First-principles data

When a (110)-oriented slab of In$_{3}$PtY$_{4}$ (about 10 Å thick (on the ordered crystal's own axes)) is calculated with HISS, the calculated band gap is 0.00 eV.
When a Sn$_{3}$CdSe$_{4}$(110) slab (No. 123) (14.7 Å film) is calculated with DFT (PBEsol), the calculated band gap is 0.00 eV.
When Mo3Ga2B2 (Immm) is calculated with HSE12s, the calculated band gap is 0.00 eV.
We ran HSE12s on the (001) surface of Na2Cu2ZrS4 (C2/m) (19.5 Å film) (remark: doubtful: the run may have ended in a false, metastable or unconverged electronic or spin state) and found that its calculated band gap is 0.91 eV.
We ran DSH on Ag$_{3}$Cs$_{3}$As$_{2}$ (No. 166) and found that its calculated band gap is 2.39 eV.
When a PdK$_{2}$S$_{2}$(010) slab (No. 36) (11.5 Å film) is calculated with TASK, the calculated band gap is 0.61 eV.
When a sheet of HfZrSe3Te (C2/m) (1 layer) is calculated with HISS, the calculated band gap is 0.92 eV.
We ran HSE06 hybrid DFT on the (10-11) surface of Ag2Cr2TiSe6 (P-31m) (8.3 Å film) and found that its calculated band gap is 1.02 eV.
In the lab, bulk CuNb2O6 (phase not stated) shows a band gap of 1.9 eV. We ran DFT (PBEsol) on a copper niobate(100) slab (No. 2) (3.6 Å film) (remark: not the ground state) and found that its calculated band gap is 0.15 eV.
We ran HSE06 hybrid DFT on the (110) surface of Pt2ZnSi2 (C2/m) (8.2 Å film) and found that its calculated band gap is 0.00 eV.
Measurements on bulk As2Te3 (C2/m) find a band gap of 1.0 eV (298 K). When a 2D slab of beta-arsenic tritelluride (No. 166) (1 layer) is calculated with HSE06+D3, the calculated band gap is 0.92 eV.
When monoclinic Br4 I2 K2 Ti1 (001) (#12) (12.5-Å-thick slab) is calculated with MS0, the calculated band gap is 1.87 eV.
When a Rb$_{2}$TeCl$_{2}$Br$_{4}$(101) slab (No. 87) (12.2 Å film) is calculated with rev-vdW-DF2, the calculated band gap is 2.29 eV.
When AuAg3In (R3m) is calculated with DFT (PBEsol), the calculated band gap is 0.00 eV.
When a NiCo(10$\bar{1}$1) slab (No. 164) (8.2 Å film) is calculated with HSE06 hybrid DFT, the calculated band gap is 0.00 eV.
We ran HSE06 hybrid DFT on a Sn$_{2}$RhCa(001) slab (No. 63) (3.7 Å film) and found that its calculated band gap is 0.00 eV.